Relaxed structures from a DFT study of Sb on Rh's site at the 1/2⟨110⟩ edge dislocation in Rh (Fm-3m)

They can include metastable forms and reference structures, such as a clean host or a free molecule. Learned potentials proposed many of the starting structures, and made any amorphous part.

The defect in the dipole's cell (Rh743Sb), relaxed in PBEsol with the first 500 atoms held:
744
Lattice="41.6992 0 0 0.0692 26.1953 2.3156 0 0 9.2623" pbc="T T T"
Rh 16.78 1.034 0.742
Rh 36.153 1.019 0.745
Rh 14 1.176 0.719
Rh 38.925 1.153 0.724
Rh 0.006 1.285 0.7
Rh 11.214 1.309 0.691
Rh 2.791 1.379 0.671
Rh 5.601 1.407 0.656
Rh 8.422 1.389 0.664
Rh 30.493 7.317 0.715
Rh 33.156 7.396 0.716
Rh 35.806 7.503 0.72
Rh 38.43 7.634 0.739
Rh 25.084 0.738 0.801
Rh 27.861 0.737 0.801
Rh 22.314 0.795 0.788
Rh 30.628 0.792 0.788
Rh 19.55 0.901 0.766
Rh 33.389 0.894 0.767
Rh 14.578 7.658 0.751
Rh 12.017 7.824 0.811
Rh 41.007 7.792 0.788
Rh 1.848 7.905 0.868
Rh 4.384 7.889 0.949
Rh 9.481 7.899 0.9
Rh 6.939 7.875 0.963
Rh 7.033 3.547 1.344
Rh 12.718 3.399 1.441
Rh 1.308 3.503 1.411
Rh 9.903 3.521 1.391
Rh 4.162 3.551 1.354
Rh 23.738 2.932 1.529
Rh 26.478 2.904 1.532
Rh 29.216 2.93 1.529
Rh 20.998 3.008 1.517
Rh 31.953 3.004 1.519
Rh 18.252 3.119 1.499
Rh 34.696 3.109 1.502
Rh 37.447 3.234 1.481
Rh 15.493 3.253 1.474
Rh 40.213 3.371 1.452
Rh 31.776 9.541 1.483
Rh 34.407 9.638 1.492
Rh 37.022 9.764 1.509
Rh 13.395 9.936 1.548
Rh 39.62 9.91 1.537
Rh 34.248 16.243 1.51
Rh 36.844 16.389 1.54
Rh 0.509 10.043 1.577
Rh 3.093 10.103 1.615
Rh 5.663 10.103 1.632
Rh 8.229 10.099 1.623
Rh 10.809 10.058 1.59
Rh 39.457 16.518 1.558
Rh 0.388 16.619 1.567
Rh 10.941 16.633 1.568
Rh 3.026 16.684 1.574
Rh 5.665 16.708 1.577
Rh 8.304 16.691 1.575
Rh 5.607 5.671 1.94
Rh 2.731 5.662 2.002
Rh 8.459 5.662 1.965
Rh 11.401 5.601 2.108
Rh 16.992 5.339 2.244
Rh 35.967 5.327 2.25
Rh 14.24 5.472 2.208
Rh 38.702 5.452 2.223
Rh 41.498 5.583 2.156
Rh 7.062 25.436 2.25
Rh 22.426 5.138 2.272
Rh 25.132 5.09 2.277
Rh 27.836 5.09 2.277
Rh 30.541 5.136 2.273
Rh 19.714 5.225 2.262
Rh 33.25 5.219 2.264
Rh 33.052 11.78 2.257
Rh 35.662 11.901 2.276
Rh 38.263 12.043 2.299
Rh 12.157 12.201 2.336
Rh 40.862 12.181 2.328
Rh 35.438 18.519 2.309
Rh 38.056 18.652 2.33
Rh 1.667 18.846 2.336
Rh 40.704 18.763 2.335
Rh 4.334 18.893 2.336
Rh 7.002 18.897 2.336
Rh 9.669 18.858 2.336
Rh 34.92 25 2.33
Rh 37.693 25.135 2.309
Rh 15.367 25.154 2.306
Rh 12.598 25.284 2.283
Rh 40.458 25.262 2.287
Rh 1.52 25.368 2.266
Rh 4.286 25.429 2.251
Rh 9.834 25.385 2.261
Rh 1.765 12.274 2.36
Rh 4.365 12.309 2.383
Rh 6.959 12.308 2.386
Rh 9.555 12.281 2.368
Rh 29.353 24.784 2.384
Rh 32.139 24.871 2.355
Rh 15.391 1.105 3.046
Rh 37.538 1.086 3.05
Rh 12.607 1.247 3.021
Rh 40.314 1.221 3.028
Rh 1.398 1.339 3
Rh 4.191 1.401 2.976
Rh 7.014 1.404 2.972
Rh 9.82 1.358 2.991
Rh 29.16 7.291 3.031
Rh 31.826 7.352 3.031
Rh 34.484 7.447 3.033
Rh 15.878 7.583 3.05
Rh 37.122 7.566 3.042
Rh 34.305 14.039 3.05
Rh 26.473 0.73 3.118
Rh 20.932 0.843 3.093
Rh 23.698 0.76 3.112
Rh 29.246 0.758 3.112
Rh 32.009 0.839 3.093
Rh 18.166 0.966 3.069
Rh 34.77 0.955 3.071
Rh 13.291 7.742 3.093
Rh 39.725 7.71 3.074
Rh 0.58 7.864 3.14
Rh 36.904 14.182 3.078
Rh 39.507 14.319 3.099
Rh 0.423 14.427 3.116
Rh 10.9 14.44 3.12
Rh 3.044 14.491 3.131
Rh 5.663 14.512 3.139
Rh 8.281 14.496 3.134
Rh 36.52 20.767 3.131
Rh 39.245 20.887 3.111
Rh 0.26 20.987 3.099
Rh 11.084 21.003 3.098
Rh 2.967 21.057 3.092
Rh 5.671 21.086 3.089
Rh 8.376 21.067 3.091
Rh 3.115 7.908 3.229
Rh 10.748 7.88 3.169
Rh 33.753 20.635 3.176
Rh 5.66 7.875 3.282
Rh 8.213 7.888 3.255
Rh 2.727 3.541 3.696
Rh 5.598 3.55 3.658
Rh 8.47 3.543 3.677
Rh 11.318 3.47 3.736
Rh 25.108 2.911 3.847
Rh 27.847 2.91 3.847
Rh 22.369 2.965 3.84
Rh 30.584 2.962 3.841
Rh 19.627 3.06 3.824
Rh 33.324 3.054 3.827
Rh 16.875 3.184 3.803
Rh 36.07 3.17 3.808
Rh 14.108 3.325 3.774
Rh 38.828 3.302 3.783
Rh 41.604 3.441 3.75
Rh 33.093 9.586 3.803
Rh 35.717 9.698 3.815
Rh 38.323 9.835 3.837
Rh 35.545 16.317 3.842
Rh 1.567 23.199 3.843
Rh 9.782 23.215 3.841
Rh 4.304 23.256 3.836
Rh 7.043 23.263 3.835
Rh 12.102 10.006 3.884
Rh 40.914 9.983 3.872
Rh 1.802 10.084 3.913
Rh 4.38 10.106 3.942
Rh 6.945 10.101 3.946
Rh 9.517 10.087 3.924
Rh 38.149 16.457 3.866
Rh 40.77 16.573 3.879
Rh 1.706 16.656 3.886
Rh 4.346 16.701 3.892
Rh 6.985 16.704 3.892
Rh 9.623 16.667 3.887
Rh 32.239 22.713 3.938
Rh 35.018 22.852 3.903
Rh 37.778 22.985 3.877
Rh 12.524 23.124 3.856
Rh 40.526 23.104 3.858
Rh 9.921 5.642 4.338
Rh 4.181 5.672 4.271
Rh 7.027 5.668 4.258
Rh 1.252 5.631 4.398
Rh 15.623 5.404 4.545
Rh 12.839 5.542 4.488
Rh 40.089 5.519 4.515
Rh 23.779 5.109 4.591
Rh 26.484 5.084 4.593
Rh 29.188 5.107 4.591
Rh 21.071 5.178 4.583
Rh 31.895 5.173 4.585
Rh 18.355 5.279 4.57
Rh 34.607 5.27 4.573
Rh 37.33 5.388 4.554
Rh 34.359 11.836 4.581
Rh 36.964 11.971 4.602
Rh 39.562 12.115 4.629
Rh 34.145 18.441 4.602
Rh 36.742 18.589 4.638
Rh 39.378 18.711 4.65
Rh 16.755 25.083 4.633
Rh 36.308 25.068 4.635
Rh 13.981 25.221 4.61
Rh 39.076 25.2 4.614
Rh 0.14 25.319 4.592
Rh 11.216 25.34 4.587
Rh 2.901 25.405 4.573
Rh 5.673 25.44 4.565
Rh 8.449 25.417 4.569
Rh 0.464 12.235 4.659
Rh 10.856 12.248 4.668
Rh 3.066 12.298 4.689
Rh 5.662 12.311 4.703
Rh 8.256 12.3 4.695
Rh 0.334 18.808 4.651
Rh 11.001 18.823 4.651
Rh 3 18.874 4.652
Rh 5.669 18.9 4.652
Rh 8.336 18.883 4.652
Rh 30.748 24.82 4.686
Rh 33.53 24.933 4.658
Rh 0.006 1.285 5.331
Rh 11.214 1.309 5.322
Rh 2.791 1.379 5.302
Rh 5.601 1.407 5.287
Rh 8.422 1.389 5.295
Rh 30.493 7.317 5.347
Rh 33.156 7.396 5.347
Rh 25.084 0.738 5.432
Rh 27.861 0.737 5.432
Rh 22.314 0.795 5.419
Rh 30.628 0.792 5.419
Rh 19.55 0.901 5.397
Rh 33.389 0.894 5.398
Rh 16.78 1.034 5.373
Rh 36.153 1.019 5.376
Rh 14 1.176 5.35
Rh 38.925 1.153 5.355
Rh 35.806 7.503 5.351
Rh 38.43 7.634 5.37
Rh 14.578 7.658 5.382
Rh 12.017 7.824 5.443
Rh 41.007 7.792 5.419
Rh 35.604 14.11 5.38
Rh 38.204 14.253 5.405
Rh 40.813 14.378 5.423
Rh 1.733 14.465 5.44
Rh 9.59 14.474 5.443
Rh 37.885 20.829 5.435
Rh 40.603 20.94 5.42
Rh 1.614 21.026 5.41
Rh 9.729 21.04 5.409
Rh 12.44 20.958 5.419
Rh 4.32 21.077 5.406
Rh 7.023 21.083 5.405
Rh 1.848 7.905 5.5
Rh 9.481 7.899 5.531
Rh 4.354 14.506 5.452
Rh 6.972 14.509 5.454
Rh 35.145 20.702 5.464
Rh 4.384 7.889 5.58
Rh 6.939 7.875 5.594
Rh 1.308 3.503 6.042
Rh 7.033 3.547 5.975
Rh 9.903 3.521 6.022
Rh 4.162 3.551 5.985
Rh 20.998 3.008 6.148
Rh 18.252 3.119 6.13
Rh 34.696 3.109 6.133
Rh 37.447 3.234 6.112
Rh 15.493 3.252 6.105
Rh 12.718 3.399 6.072
Rh 40.213 3.371 6.083
Rh 31.776 9.541 6.114
Rh 34.407 9.638 6.123
Rh 37.022 9.764 6.14
Rh 34.248 16.243 6.141
Rh 5.673 23.266 6.15
Rh 23.738 2.932 6.16
Rh 26.478 2.904 6.163
Rh 29.216 2.93 6.161
Rh 31.953 3.004 6.15
Rh 13.395 9.936 6.179
Rh 39.62 9.91 6.169
Rh 0.509 10.043 6.208
Rh 3.093 10.103 6.246
Rh 10.809 10.058 6.221
Rh 36.844 16.389 6.171
Rh 39.457 16.518 6.189
Rh 0.388 16.619 6.198
Rh 10.941 16.633 6.199
Rh 3.026 16.684 6.205
Rh 5.665 16.708 6.208
Rh 8.304 16.691 6.206
Rh 33.633 22.782 6.235
Rh 36.4 22.92 6.205
Rh 39.153 23.047 6.183
Rh 13.897 23.066 6.181
Rh 0.198 23.155 6.166
Rh 2.935 23.233 6.154
Rh 8.413 23.245 6.153
Rh 11.152 23.174 6.163
Rh 5.663 10.103 6.263
Rh 8.229 10.099 6.254
Rh 2.731 5.662 6.633
Rh 5.607 5.671 6.571
Rh 8.459 5.662 6.597
Rh 11.401 5.601 6.739
Rh 14.24 5.472 6.839
Rh 41.498 5.583 6.787
Rh 22.426 5.138 6.903
Rh 25.132 5.09 6.908
Rh 27.836 5.09 6.908
Rh 30.541 5.136 6.904
Rh 19.714 5.225 6.893
Rh 33.25 5.219 6.895
Rh 16.992 5.339 6.875
Rh 35.967 5.327 6.881
Rh 38.702 5.452 6.854
Rh 33.052 11.78 6.888
Rh 35.662 11.901 6.907
Rh 38.263 12.043 6.93
Rh 35.438 18.519 6.94
Rh 37.693 25.135 6.94
Rh 15.367 25.154 6.937
Rh 12.598 25.284 6.914
Rh 40.458 25.262 6.919
Rh 1.52 25.368 6.897
Rh 4.286 25.429 6.883
Rh 7.062 25.436 6.881
Rh 9.834 25.385 6.892
Rh 12.157 12.201 6.967
Rh 40.862 12.181 6.959
Rh 1.765 12.274 6.991
Rh 4.365 12.309 7.014
Rh 6.959 12.308 7.017
Rh 9.555 12.281 6.999
Rh 38.056 18.652 6.961
Rh 1.667 18.846 6.967
Rh 40.704 18.763 6.967
Rh 4.334 18.893 6.967
Rh 7.002 18.897 6.967
Rh 9.669 18.858 6.967
Rh 29.353 24.784 7.015
Rh 32.139 24.871 6.986
Rh 34.92 25 6.961
Rh 1.398 1.339 7.631
Rh 4.191 1.401 7.607
Rh 7.014 1.404 7.603
Rh 9.82 1.358 7.622
Rh 26.473 0.73 7.749
Rh 20.932 0.843 7.724
Rh 23.698 0.76 7.743
Rh 29.246 0.758 7.742
Rh 32.009 0.839 7.724
Rh 18.166 0.966 7.7
Rh 34.77 0.955 7.702
Rh 15.391 1.105 7.677
Rh 37.538 1.086 7.681
Rh 12.607 1.247 7.652
Rh 40.314 1.221 7.659
Rh 29.16 7.291 7.662
Rh 31.826 7.352 7.662
Rh 34.484 7.447 7.663
Rh 15.878 7.583 7.681
Rh 37.122 7.566 7.673
Rh 13.291 7.742 7.723
Rh 39.725 7.71 7.705
Rh 34.305 14.039 7.682
Rh 36.904 14.182 7.709
Rh 39.507 14.319 7.73
Rh 0.423 14.427 7.747
Rh 39.245 20.887 7.742
Rh 0.26 20.987 7.73
Rh 11.084 21.003 7.729
Rh 2.967 21.057 7.723
Rh 5.671 21.086 7.721
Rh 8.376 21.067 7.722
Rh 0.58 7.864 7.771
Rh 10.748 7.88 7.8
Rh 10.9 14.44 7.751
Rh 3.044 14.491 7.762
Rh 5.663 14.512 7.77
Rh 8.281 14.496 7.765
Rh 33.753 20.635 7.808
Rh 36.52 20.767 7.763
Rh 3.115 7.909 7.86
Rh 5.66 7.875 7.913
Rh 8.213 7.888 7.885
Rh 2.727 3.541 8.327
Rh 5.598 3.55 8.288
Rh 8.47 3.543 8.308
Rh 16.874 3.183 8.434
Rh 36.07 3.17 8.439
Rh 14.108 3.325 8.405
Rh 38.828 3.302 8.414
Rh 41.604 3.441 8.381
Rh 11.318 3.469 8.366
Rh 33.093 9.586 8.434
Rh 35.717 9.698 8.446
Rh 25.108 2.911 8.478
Rh 27.847 2.91 8.478
Rh 22.369 2.965 8.471
Rh 30.584 2.962 8.472
Rh 19.627 3.06 8.455
Rh 33.324 3.054 8.457
Rh 38.323 9.835 8.468
Rh 12.102 10.006 8.515
Rh 40.914 9.983 8.503
Rh 1.802 10.084 8.544
Rh 35.545 16.317 8.473
Rh 38.149 16.457 8.497
Rh 40.77 16.573 8.51
Rh 1.706 16.656 8.517
Rh 4.346 16.701 8.523
Rh 6.985 16.704 8.523
Rh 9.623 16.667 8.518
Rh 35.018 22.852 8.534
Rh 37.778 22.985 8.508
Rh 12.524 23.124 8.487
Rh 40.526 23.104 8.489
Rh 1.567 23.199 8.474
Rh 9.782 23.215 8.472
Rh 4.304 23.256 8.467
Rh 7.043 23.263 8.466
Rh 4.38 10.106 8.573
Rh 6.945 10.101 8.577
Rh 9.517 10.087 8.555
Rh 32.239 22.713 8.569
Rh 4.181 5.672 8.902
Rh 7.027 5.668 8.889
Rh 1.251 5.631 9.029
Rh 9.921 5.642 8.969
Rh 12.839 5.542 9.119
Rh 40.089 5.519 9.145
Rh 23.779 5.109 9.221
Rh 26.484 5.084 9.224
Rh 29.188 5.107 9.222
Rh 21.071 5.178 9.214
Rh 31.895 5.173 9.216
Rh 18.355 5.279 9.201
Rh 34.607 5.27 9.204
Rh 15.623 5.404 9.176
Rh 37.33 5.388 9.185
Rh 34.359 11.836 9.212
Rh 36.964 11.971 9.233
Rh 34.145 18.441 9.233
Rh 13.981 25.221 9.241
Rh 39.076 25.2 9.245
Rh 0.14 25.319 9.223
Rh 11.216 25.34 9.218
Rh 2.901 25.405 9.204
Rh 5.673 25.44 9.196
Rh 8.449 25.417 9.2
Rh 39.562 12.115 9.259
Rh 0.464 12.235 9.29
Rh 10.856 12.248 9.299
Rh 3.066 12.298 9.32
Rh 5.662 12.311 9.334
Rh 8.256 12.3 9.326
Rh 36.742 18.589 9.269
Rh 39.378 18.711 9.28
Rh 0.334 18.808 9.282
Rh 11.001 18.823 9.282
Rh 3 18.874 9.282
Rh 5.669 18.9 9.283
Rh 8.336 18.883 9.282
Rh 30.748 24.82 9.317
Rh 33.53 24.933 9.288
Rh 16.755 25.083 9.264
Rh 36.308 25.068 9.266
Rh 35.604 14.11 10.011
Rh 38.204 14.253 10.035
Rh 1.614 21.026 10.041
Rh 9.729 21.04 10.04
Rh 12.44 20.958 10.05
Rh 4.32 21.078 10.036
Rh 7.023 21.083 10.036
Rh 40.813 14.378 10.054
Rh 1.733 14.465 10.071
Rh 4.354 14.506 10.083
Rh 6.972 14.509 10.085
Rh 9.59 14.474 10.074
Rh 35.145 20.702 10.095
Rh 37.885 20.829 10.066
Rh 40.603 20.94 10.051
Rh 36.4 22.92 10.836
Rh 39.153 23.047 10.813
Rh 13.897 23.066 10.812
Rh 0.198 23.155 10.796
Rh 2.935 23.233 10.785
Rh 8.413 23.245 10.784
Rh 11.152 23.174 10.794
Rh 5.673 23.266 10.781
Rh 33.633 22.782 10.866
Rh 22.492 7.317 0.716
Rh 25.159 7.274 0.715
Rh 27.826 7.274 0.715
Rh 19.831 7.4 0.718
Rh 17.188 7.515 0.725
Rh 29.083 16.067 1.434
Rh 21.222 9.539 1.485
Rh 23.861 9.477 1.478
Rh 26.499 9.462 1.474
Rh 29.138 9.481 1.477
Rh 18.596 9.647 1.496
Rh 15.986 9.781 1.515
Rh 21.339 16.124 1.5
Rh 23.948 16.074 1.458
Rh 31.663 16.115 1.469
Rh 18.763 16.252 1.509
Rh 16.17 16.404 1.539
Rh 13.564 16.535 1.556
Rh 22.689 18.286 2.147
Rh 25.239 18.302 2.087
Rh 27.794 18.288 2.093
Rh 25.194 11.663 2.23
Rh 27.813 11.662 2.229
Rh 30.433 11.698 2.241
Rh 30.331 18.263 2.171
Rh 20.143 18.374 2.233
Rh 22.575 11.681 2.255
Rh 19.958 11.784 2.259
Rh 17.349 11.912 2.277
Rh 14.752 12.063 2.304
Rh 32.868 18.36 2.255
Rh 17.581 18.529 2.3
Rh 14.97 18.67 2.326
Rh 12.327 18.78 2.334
Rh 18.145 25.013 2.33
Rh 23.724 24.792 2.385
Rh 26.545 24.769 2.398
Rh 20.931 24.878 2.358
Rh 23.825 7.29 3.032
Rh 26.492 7.269 3.03
Rh 21.16 7.354 3.033
Rh 18.507 7.454 3.035
Rh 21.308 13.928 3.026
Rh 23.912 13.87 2.999
Rh 26.507 13.861 2.978
Rh 29.104 13.869 2.989
Rh 31.705 13.924 3.018
Rh 18.708 14.045 3.047
Rh 16.112 14.196 3.077
Rh 13.512 14.337 3.101
Rh 16.527 20.784 3.134
Rh 13.798 20.906 3.111
Rh 19.303 20.648 3.193
Rh 22.221 20.543 3.337
Rh 30.873 20.531 3.306
Rh 25.125 20.512 3.417
Rh 27.958 20.5 3.416
Rh 25.241 16.075 3.733
Rh 27.8 16.067 3.735
Rh 22.541 9.507 3.796
Rh 25.181 9.465 3.79
Rh 27.819 9.466 3.79
Rh 30.458 9.506 3.795
Rh 19.908 9.59 3.805
Rh 17.289 9.71 3.82
Rh 14.689 9.857 3.845
Rh 22.65 16.092 3.758
Rh 30.372 16.08 3.764
Rh 20.047 16.18 3.799
Rh 32.956 16.172 3.805
Rh 17.466 16.328 3.839
Rh 14.87 16.473 3.863
Rh 12.253 16.589 3.878
Rh 20.827 22.717 3.945
Rh 18.038 22.864 3.906
Rh 15.275 23.004 3.877
Rh 23.676 22.64 4.001
Rh 26.546 22.628 4.026
Rh 29.411 22.626 3.994
Rh 23.957 18.298 4.421
Rh 26.515 18.3 4.396
Rh 29.064 18.267 4.443
Rh 26.506 11.658 4.542
Rh 29.123 11.675 4.549
Rh 21.413 18.302 4.497
Rh 31.597 18.294 4.531
Rh 21.264 11.735 4.57
Rh 23.888 11.674 4.556
Rh 31.744 11.733 4.564
Rh 18.649 11.844 4.581
Rh 16.049 11.986 4.605
Rh 13.454 12.137 4.635
Rh 18.87 18.446 4.59
Rh 16.281 18.604 4.632
Rh 13.652 18.729 4.647
Rh 22.326 24.825 4.688
Rh 25.131 24.774 4.709
Rh 27.955 24.77 4.708
Rh 19.539 24.94 4.659
Rh 22.492 7.318 5.346
Rh 25.159 7.273 5.346
Rh 27.826 7.276 5.346
Rh 19.83 7.399 5.348
Rh 22.611 13.894 5.318
Rh 25.215 13.862 5.297
Rh 27.806 13.862 5.297
Rh 30.405 13.889 5.318
Rh 20.003 13.975 5.349
Rh 33.007 13.975 5.35
Rh 17.188 7.516 5.356
Rh 17.409 14.12 5.379
Rh 14.813 14.27 5.405
Rh 12.206 14.394 5.426
Rh 15.161 20.848 5.436
Rh 32.338 20.574 5.541
Rh 17.908 20.714 5.472
Rh 20.747 20.58 5.567
Rh 23.706 20.54 5.702
Rh 26.54 20.505 5.741
Rh 29.4 20.506 5.695
Rh 23.954 16.088 6.02
Rh 26.513 16.07 6.044
Rh 21.223 9.537 6.115
Rh 23.86 9.476 6.108
Rh 26.499 9.462 6.105
Rh 29.139 9.481 6.108
Rh 18.596 9.647 6.127
Rh 15.986 9.78 6.146
Rh 21.347 16.129 6.064
Rh 29.084 16.066 6.059
Rh 31.664 16.115 6.099
Rh 18.766 16.246 6.132
Rh 16.171 16.403 6.165
Rh 13.564 16.535 6.187
Rh 19.43 22.786 6.238
Rh 16.655 22.935 6.206
Rh 25.118 22.64 6.335
Rh 27.978 22.622 6.332
Rh 22.241 22.666 6.286
Rh 30.834 22.656 6.278
Rh 22.681 18.346 6.746
Rh 25.232 18.304 6.719
Rh 27.793 18.283 6.727
Rh 30.331 18.262 6.8
Rh 25.203 11.646 6.857
Rh 22.576 11.692 6.873
Rh 27.816 11.661 6.86
Rh 30.434 11.698 6.872
Rh 19.95 11.768 6.885
Rh 17.346 11.912 6.909
Rh 14.752 12.062 6.935
Rh 20.143 18.358 6.871
Rh 32.867 18.36 6.886
Rh 17.581 18.527 6.931
Rh 14.97 18.67 6.957
Rh 12.328 18.78 6.965
Rh 23.725 24.792 7.017
Rh 26.545 24.769 7.028
Rh 20.932 24.877 6.988
Rh 18.147 25.011 6.96
Rh 23.926 13.839 7.612
Rh 21.295 13.894 7.641
Rh 26.512 13.858 7.608
Rh 29.106 13.867 7.62
Rh 31.706 13.925 7.65
Rh 23.825 7.29 7.662
Rh 26.493 7.268 7.661
Rh 21.16 7.354 7.663
Rh 18.506 7.453 7.666
Rh 18.705 14.043 7.679
Rh 16.111 14.195 7.708
Rh 13.511 14.337 7.732
Rh 13.799 20.906 7.742
Rh 19.314 20.641 7.824
Rh 16.529 20.783 7.766
Rh 30.873 20.53 7.937
Rh 25.127 20.521 8.047
Rh 27.961 20.5 8.045
Rh 22.236 20.561 7.973
Rh 22.541 9.505 8.427
Rh 25.18 9.462 8.423
Rh 27.819 9.466 8.422
Rh 30.458 9.506 8.427
Rh 19.907 9.585 8.437
Sb 22.651 16.099 8.389
Rh 25.248 16.076 8.362
Rh 27.807 16.066 8.367
Rh 30.368 16.08 8.394
Rh 20.037 16.18 8.435
Rh 32.954 16.171 8.436
Rh 17.288 9.71 8.451
Rh 14.688 9.857 8.477
Rh 17.46 16.329 8.47
Rh 14.874 16.472 8.494
Rh 12.255 16.589 8.509
Rh 18.039 22.862 8.535
Rh 15.275 23.003 8.508
Rh 23.679 22.646 8.634
Rh 29.411 22.626 8.625
Rh 20.826 22.722 8.573
Rh 26.548 22.629 8.658
Rh 26.522 18.301 9.026
Rh 23.978 18.341 9.064
Rh 29.068 18.269 9.074
Rh 21.406 18.357 9.147
Rh 21.264 11.726 9.198
Rh 23.886 11.667 9.183
Rh 26.503 11.658 9.174
Rh 29.123 11.675 9.181
Rh 31.744 11.733 9.195
Rh 18.652 11.844 9.213
Rh 16.05 11.986 9.237
Rh 31.599 18.293 9.162
Rh 18.86 18.442 9.221
Rh 13.454 12.136 9.266
Rh 16.277 18.606 9.264
Rh 13.651 18.728 9.277
Rh 22.326 24.827 9.32
Rh 25.134 24.775 9.342
Rh 27.956 24.771 9.34
Rh 19.538 24.941 9.289
Rh 25.209 13.863 9.929
Rh 27.804 13.864 9.926
Rh 30.404 13.889 9.95
Rh 22.609 13.852 9.979
Rh 20.007 13.979 9.981
Rh 33.006 13.975 9.981
Rh 17.41 14.122 10.009
Rh 14.813 14.27 10.037
Rh 12.206 14.394 10.057
Rh 17.911 20.716 10.103
Rh 15.16 20.848 10.068
Rh 20.739 20.611 10.211
Rh 32.336 20.574 10.173
Rh 29.399 20.506 10.326
Rh 23.681 20.538 10.35
Rh 26.537 20.506 10.371
Rh 26.512 16.074 10.682
Rh 16.655 22.936 10.837
Rh 22.24 22.673 10.921
Rh 30.834 22.656 10.91
Rh 19.428 22.792 10.871
Rh 25.116 22.635 10.969
Rh 27.977 22.622 10.965
